First-principles data

compound; symmetry; system; method; result
Co2 Ni5 W5; C2/m; -; r2SCAN; cell volume per atom 12.6 Å³ per atom
cubic perovskite CsCdF3; Pm-3m; -; r2SCAN+rVV10; "strong optical absorption onset E_onset at 10 μm⁻¹ 6.269 eV; reflectance R at λ = 589 nm 5.345 %; real refractive index (589 nm) 1.601; k (589 nm) 0.000; real refractive index (193 nm) 1.861; k (193 nm) 0.174"
Al3 As2 B2 N3; R3m; -; r2SCAN; near-Fermi-level density of states (DOS, window half-width ≈ 0.2 eV) 0.128 states/eV per atom
RuAuNi4Si6; Pmm2; -; WC; cell volume per atom 12.5 Å³ per atom
C10H6Te2; P-1; -; r2SCAN+D3(BJ)+SOC; harmonic mean of the directional hole effective masses 2.219 mₑ
Ti8Rh; I4/mmm; -; r2SCAN+D3(BJ); cell volume per atom 16.1 Å³ per atom
Se10 Sn3 V2; P-3m1; P = 2 GPa; r2SCAN+D3(BJ); net magnetic moment μ 0.15 μ_B/atom
Hf3 Pd1 Sb2 Zr3; P-62m; (0001)-plane biaxial strain: +1.5%; PBEsol; "near-Fermi-level density of states (DOS, window half-width ≈ 0.2 eV) 0.568 states/eV per atom; average of the two in-plane principal stresses (tension taken as positive) 3.402 GPa"